- Ti5B2As (space group I4/mcm): r2SCAN B-site V_zz 0.40 ×10²¹ V/m², EFG asymmetry parameter η at the B site 0.39, magnitude of C_Q(B) 0.394 MHz, B NQR frequency ν_NQR (highest line) 0.202 MHz, As-site V_zz 5.98 ×10²¹ V/m², EFG asymmetry parameter η at the As site 0.00